| Crystal | Space group | Case | Functional | Remark | Result | measured |
|---|---|---|---|---|---|---|
| Cd2 S3 Se1 Zn2 | P3m1 | neutral vacant Cd site (site 2 of 2), supercell size: 32 atoms, reference: pure elements | PET-OMat-S+D3(BJ) (machine-learned potential) | - | E_f 3.58 eV | - |
| (001)-oriented rubidium fluoride surface | Fm3̄m | film thickness 10.9 Å | DFT (LDA) | - | VBM depth below vacuum 6.06 eV | - |
| Gd3Sc4InO12 | P3m1 | - | B3LYP | doubtful: it includes the strain energy of another functional's geometry | alloy formation enthalpy from the P3̄m1 parent compounds GdScO₃ and ScInO₃ 11.24 meV atom⁻¹ | - |
| Ge1 N8 Si5 | I4̄ | - | PBE0@PBE | - | calculated widest band gap in the vicinity of the Fermi level 5.771 eV; calculated gap between the highest occupied and lowest unoccupied levels 5.771 eV | - |
| L10 NiFe | P4/mmm | (110) surface, 7.1 Å film | DFT-PBEsol | doubtful: the k-mesh, or the interpolation on it, may be too coarse | density of states within about 0.2 eV of the Fermi energy 1.098 states/eV per atom; electron spin polarization in an energy window around EF -70.07 % | - |
| Hf1 S3 Se1 Zr1 | Cm | nanosheet, 2-layer slab | HSE06@PBE | - | electron affinity χ 4.84 eV | - |
| TiTaW2 | Cmm2 | (010) surface, 6.8 Å film | DFT (LDA) | - | density of states within about 0.2 eV of the Fermi energy 1.227 states/eV per atom | - |
| CeNiAs | P63/mmc | - | DFT-PBEsol | - | bulk modulus B 116 GPa | - |
| (101̄1)-oriented trigonal tellurium surface | P3₁21 | film thickness 11.6 Å | PET-MAD-S 1.6 (machine-learned potential) | - | specific surface energy 0.49 J/m^2 | - |
| (001)-oriented wolframite nickel(II) tungstate surface | - | film thickness 9.8 Å | DFT-PBEsol | - | average nearest-neighbor distance 1.845 Å; slab thickness between the outermost nuclei 9.030 Å; shortest interatomic contact 1.764 Å | - |
| Al1 As5 Ga4 | I4̄ | - | DFT-PBE | - | calculated widest band gap in the vicinity of the Fermi level 0.679 eV; calculated gap between the highest occupied and lowest unoccupied levels 0.679 eV | Al0.2Ga0.8As (alloy, F-43m): band gap = 1.76 eV (film, low temperature, -400 mV bias, photocurrent onset) |
| C1 Hf4 N2 | I4/mmm | - | PET-OMat-S (machine-learned potential) | - | C44 115.0 GPa; VRH Poisson's ratio 0.256; aggregate compressional wave velocity VP 5.314 km s⁻¹; polycrystalline shear wave velocity 3.042 km s⁻¹; Debye temperature derived from elastic moduli 421.4 K | - |
| TaMo3S8 | P-6m2 | - | optB86b-vdW | doubtful | density of states within about 0.4 eV of the Fermi energy 0.175 states/eV per atom | - |
| tetragonal spinel zinc manganite | - | neutral Li interstitial defect, 28-site supercell | PBE+U | not the ground state | calculated widest band gap in the vicinity of the Fermi level 0.683 eV; calculated gap between the highest occupied and lowest unoccupied levels 0.000 eV | ZnMn2O4 (spinel, I41/amd): band gap = 1.7 eV (p-type) |
| Al1 As6 Ga3 In2 | P31m | - | DFT-PBEsol | - | E_form -0.27 eV per atom | - |
| F1 Te1 Y1 | R3̄m | neutral vacant F site, supercell size: 24 atoms, reference: pure elements | DFT-PBE | doubtful: it includes the strain energy of another functional's geometry | E_f 4.55 eV | - |